## originally adsorbate-free amorphous HfO2 following an uptake of 7.5 HBr per nm², 1.20 nm² cell
HSE06//r²SCAN+rVV10 results
remark: a rebuilt layer, which a real surface needn't reach; one patch of a glass that a learned potential made
vacuum potential energy step change from the unmodified surface, relative to the deep-slab potential: 1.18 eV